Within DFT (PBEsol), CsKH2 (R3m) (on the lattice of RbKH2) is found to have a lowest zone-center optical phonon frequency (negative if imaginary) of 66.55 cm⁻¹, a mean electronic dielectric constant ε∞ of 3.297, a mean long-wavelength refractive index of 1.816 and a birefringence Δn (ne − no) of 0.032.